HSE06 predicts that silver incorporated on the ruthenium sublattice (AgRu) (14-fold site) in Ru₆GeSi₅ (Pmmm) (substitution level 1/12) has a substitution energy E_sub of 4.41 eV. PBEsol predicts that the (110) Mg₂La₃Ag surface (P4/mmm) (d_slab = 11.0 Å) has a γ_surf of 0.90 J/m^2.